With r2SCAN+rVV10, we obtain for an isolated sheet of ScBiSb2Se3Te3 in Pm, #6 (N = 2 layers) (remark: doubtful) an E_vac − E_CBM of 5.37 eV. With LDA, we obtain for an isolated sheet of ordered W0.5Mo0.5Se2 in Pmmn, #59 (N = 2 layers) an E_vac − E_CBM of 4.15 eV. Calculations on an isolated sheet of HfSSe in P6_3mc, #186 (N = 3 layers) with vdW-DF-cx (remark: doubtful) yield an E_vac − E_CBM of 5.75 eV. Calculations on an isolated sheet of MoSeTe in Pmn2_1, #31 (1 ML) with r2SCAN+D3(BJ) (remark: doubtful) yield an E_vac − E_CBM of 4.92 eV. With r²SCAN, we obtain for 4H-Ge(0001) (20.0 Å layer with hydrogen surface passivation) an E_vac − E_CBM of 3.93 eV. Calculations on a (001)-oriented surface of stolzite (PbWO4) (thickness t = 6.0 Å) with GGA-PBE yield an E_vac − E_CBM of 3.65 eV. With PBE+D3(BJ), we obtain for the (11-20) surface of Sn3Ge in P3m1 (6.8 Å film, hydrogen-capped) an E_vac − E_CBM of 3.65 eV. With GGA-PBEsol, we obtain for Mg2SnZnO4(110) in I4mm, #107 (thickness t = 8.7 Å) an E_vac − E_CBM of 2.99 eV. With rev-vdW-DF2, we obtain for an isolated sheet of BN in P-6m2, #187 (N = 3 layers) (remark: doubtful: differences from other cells or methods may come from unequal k-meshes, smearings or other settings) an E_vac − E_CBM of 1.56 eV. In the lab, BN (cubic, F-43m) shows an electron affinity of -0.3 eV. Calculations on a sheet of LiSbSe2 (under +1% of biaxial strain in its plane) with PBE+D3 yield an E_vac − E_CBM of 4.73 eV. Calculations on an isolated sheet of rhombohedral Bi2Se3 in R-3m, #166 (1 ML) with r2SCAN+D3(BJ) yield an E_vac − E_CBM of 4.95 eV. Calculations on a slab model of the (11-20) surface of KO3Br (approx. thickness 12 Å, Se instead of the outermost O) with optB88-vdW yield an E_vac − E_CBM of 3.78 eV. With PBE+D3(BJ)-ATM, we obtain for an isolated sheet of ordered InSe0.5S0.5 in P-3m1, #164 (N = 3 layers) (remark: doubtful) an E_vac − E_CBM of 4.88 eV. With LDA, we obtain for wurtzite BP(10-10) in P6_3mc, #186 (thickness t = 13.9 Å) an E_vac − E_CBM of 4.71 eV. With LDA, we obtain for a sheet of Ga8Te3SeS4 (remark: doubtful) an E_vac − E_CBM of 4.45 eV. With GGA-PBE, we obtain for Ga2NAs(11-20) in P3m1, #156 (thickness t = 3.6 Å) an E_vac − E_CBM of 3.26 eV.